DFT results

## WC (space group P-6m2), V migration by the vacancy mechanism, on W's site, paired with a vacancy of W
RPBE on r2SCAN geometries results
remark: the same calculation in r2SCAN missed its lab check
diffusion activation energy at constant vacancy concentration: 3.43 eV

## ZrSi2 (space group Cmcm, orthorhombic), Fe diffusion by exchange with a vacancy, Zr-site substitution with a V_Zr partner, c < a < b setting
optB86b-vdW on r2SCAN geometries results
remark: the same calculation in r2SCAN missed its lab check; may not be converged with the cell's size
diffusion activation energy at constant vacancy concentration: 2.80 eV

## IrAl (space group Pm-3m), Zn migration by the vacancy mechanism, on Ir's site, paired with a vacancy of Ir
PBEsol on r2SCAN geometries results
remark: the same calculation in r2SCAN missed its lab check; an upper bound
diffusion activation energy at constant vacancy concentration: 4.62 eV

## Pd2Si (space group P-62m, hexagonal), Y diffusion by exchange with a vacancy, Pd-site substitutional–vacancy pair, vacancy also on the Pd site
optB86b-vdW on r2SCAN geometries results
remark: the same calculation in r2SCAN missed its lab check
diffusion activation energy at constant vacancy concentration: 1.03 eV

## NiSi2 (space group Fm-3m, cubic), Be diffusion by exchange with a vacancy, Si-site substitutional–vacancy pair, vacancy also on the Si site
r2SCAN results
remark: this method missed its lab check; an upper bound
diffusion activation energy at constant vacancy concentration: 1.68 eV

## NbSi2 (space group P6_222, hexagonal), K diffusion by exchange with a vacancy, Si-site substitutional–vacancy pair, vacancy also on the Si site
PBEsol on r2SCAN geometries results
remark: the same calculation in r2SCAN missed its lab check
diffusion activation energy at constant vacancy concentration: 0.30 eV

## PtAl2 (space group Fm-3m, cubic), Cr diffusion by exchange with a vacancy, Al-site substitutional–vacancy pair, vacancy also on the Al site
r2SCAN results
remark: this method missed its lab check
diffusion activation energy at constant vacancy concentration: 1.03 eV

## RuSi (space group Pm-3m, cubic), Sc diffusion by exchange with a vacancy, Si-site substitutional–vacancy pair, vacancy also on the Si site
PBEsol on r2SCAN geometries results
remark: the same calculation in r2SCAN missed its lab check
diffusion activation energy at constant vacancy concentration: 3.36 eV

## RuTi (space group Pm-3m, cubic), Ni diffusion by exchange with a vacancy, Ti-site substitutional–vacancy pair, vacancy also on the Ti site
r2SCAN results
remark: this method missed its lab check; an upper bound
diffusion activation energy at constant vacancy concentration: 2.84 eV

## Ru2Al3 (space group I4/mmm, tetragonal), Cr diffusion by exchange with a vacancy, Al-site substitutional–vacancy pair, vacancy also on the Al site
RPBE on r2SCAN geometries results
remark: the same calculation in r2SCAN missed its lab check; an upper bound
diffusion activation energy at constant vacancy concentration: 0.57 eV

## RhAl (space group Pm-3m, cubic), Re diffusion by exchange with a vacancy, Al-site substitutional–vacancy pair, vacancy also on the Al site
optB86b-vdW on r2SCAN geometries results
remark: the same calculation in r2SCAN missed its lab check
diffusion activation energy at constant vacancy concentration: 3.16 eV

## ZrN (space group Fm-3m, cubic), Rh diffusion by exchange with a vacancy, Zr-site substitutional–vacancy pair, vacancy also on the Zr site
RPBE on r2SCAN geometries results
remark: the same calculation in r2SCAN missed its lab check
diffusion activation energy at constant vacancy concentration: 2.38 eV

## NbC (space group Fm-3m, cubic), Mg diffusion by exchange with a vacancy, Nb-site substitutional–vacancy pair, vacancy also on the Nb site
r2SCAN results
remark: this method missed its lab check
diffusion activation energy at constant vacancy concentration: 5.04 eV

## TaC (space group Fm-3m, cubic), Ir diffusion by exchange with a vacancy, C-site substitutional–vacancy pair, vacancy also on the C site
r2SCAN results
remark: this method missed its lab check
diffusion activation energy at constant vacancy concentration: 2.96 eV

## TiN (space group Fm-3m, cubic), Rh diffusion by exchange with a vacancy, N-site substitutional–vacancy pair, vacancy also on the N site
r2SCAN results
remark: this method missed its lab check
diffusion activation energy at constant vacancy concentration: 3.37 eV

## ScAl (space group Pm-3m, cubic), Mn diffusion by exchange with a vacancy, Sc-site substitutional–vacancy pair, vacancy also on the Sc site
optB86b-vdW on r2SCAN geometries results
remark: the same calculation in r2SCAN missed its lab check; the whole cell distorts, so it may depend on the cell's size; an upper bound
diffusion activation energy at constant vacancy concentration: 1.47 eV